hybrid DFT (HSE06) gives the point defect N_i in glassy Si2N2O (remark: this method missed its lab check in oxides; a learned potential made the glass; only 2 of 6 sites gave a value) a standard deviation of the vertical -1 → 0 trap level above the valence band edge, taken over sites of 0.42 eV.

hybrid DFT (HSE06) gives the point defect Re_W in glassy WO3 (remark: this method missed its lab check; a learned potential made the glass) a standard deviation of the vertical 0 → +1 trap level above the valence band edge, taken over sites of 0.32 eV and a standard deviation of the vertical -1 → 0 trap level above the valence band edge, taken over sites of 0.27 eV.